Formula; Symmetry; System; Method; Result
V3GaH3; Pm-3n; -; r2SCAN meta-GGA; magnetic moment 0.00 Bohr magnetons per atom
triclinic BaGa2GeS6; P1, triclinic; neutral sulfur-site vacancy, S-rich; r2SCAN meta-GGA; defect formation enthalpy ΔH_f 1.69 eV
hexagonal Bi2Ge3O9; P6_3/m, hexagonal; substitutional zinc impurity at the bismuth site; the study of a defect (r2SCAN, against HSE06's band edges, with one trapped carrier's self-interaction removed); "formation energy of the defect with the Fermi level at mid-gap, under growth conditions that favour it 1.64 eV; E_form (lowest-energy defect site, midgap E_F, growth conditions favouring the defect) 1.64 eV"
triclinic Al17O21N3; P1, triclinic; substitutional arsenic impurity at the oxygen site; r2SCAN, against HSE06's band edges; "defect emission peak energy 2.66 eV; classical energy barrier to non-radiative capture at the defect 1.49 eV"
(110)-oriented tetragonal ordered Mg0.5Hg0.5Te surface; I-42d, tetragonal; -; DD-RSH-CAM, as a correction to r2SCAN+rVV10; "DD-RSH-CAM ionization potential 6.01 eV; DD-RSH-CAM electron affinity 3.99 eV"
hexagonal ordered VSe1.5S0.5; P-6m2, hexagonal; neutral selenium-site vacancy, Se-rich; r2SCAN+rVV10; defect formation enthalpy ΔH_f 2.24 eV
trigonal BaAl2Ti2O8; P-3, trigonal; -; r2SCAN meta-GGA; V/N 16.4 Å³/atom
GaSnS3; P-31m; (0001) surface; r2SCAN+rVV10; surface energy per unit area 0.12 J m⁻²
hexagonal SrPd5; P6/mmm, hexagonal; -; r2SCAN meta-GGA; E_f -0.38 eV per atom
rhombohedral BaBi3Fe3TiO12; R3, rhombohedral; -; r2SCAN meta-GGA; "largest atomic magnetic moment 3.83 μ_B; J_s 0.00 T; energetic preference for ferromagnetism over the lowest-lying alternative ordering -195 meV per magnetic atom"
Mg2InSbO6; R3; -; G0W0 with the Bethe-Salpeter equation (from r2SCAN); "lowest direct excitonic transition energy from G₀W₀ and the Bethe–Salpeter equation 4.55 eV; calculated E_b of the optical-gap exciton 0.33 eV"
Sc6AsS5; C2/m; -; r2SCAN meta-GGA; "modulus of rigidity (G) 60 GPa; modulus of elasticity 150 GPa"